First-principles data

BN (F-43m), Mg on B's site next to a vacancy of N, charge +1, spin 1/2, about C3v symmetry, nucleus: B with 4 N at 1.55 to 1.57 Å, 2.58 Å from the atom with the most spin, mean of 3 alike
functional: r2SCAN on HSE06 geometries
remark: the sign means little, as η is near 1
quadrupole coupling eQVzz/h of ¹¹B: -0.34 MHz

amorphous In-Ga-Zn oxide (In:Ga:Zn = 2:3:1), O atom (bonded to 2 Ga and 1 Zn at 1.82 to 2.04 Å), defect-free, quenched sample 6
functional: HSE06 on r2SCAN geometries
remark: such values missed their lab check; a learned potential made the glass
quadrupole coupling C_Q of ¹⁷O: 5.77 MHz

the gas-phase abstraction Cu(Me-amd) + CH3 → Cu(CH3NC(CH3)NCH2) + CH4, Me-amd: N,N'-dimethylacetamidinate
functional: PBE0-D3(BJ)//ωB97X-D3(BJ)
remark: the same calculation in ωB97M-V missed its lab check on transition metals' reaction enthalpies
reaction enthalpy at 298 K: -114.8 kJ/mol

non-crystalline In-Zn oxide of metal composition In:Zn = 2:1, Zn atom (bonded to 4 O; 3.91 Å from the defect) at an O vacancy holding one H (charge +1; as H on metal; the missing O was bonded to 3 In; nearest metals In at 2.0 Å, In at 2.3 Å, In at 3.4 Å, In at 3.6 Å and In at 3.8 Å)
functional: r²SCAN
remark: such values missed their lab check; a learned potential made the glass
quadrupole coupling C_Q of ⁶⁷Zn: 23.1 MHz
field-gradient asymmetry η: 0.32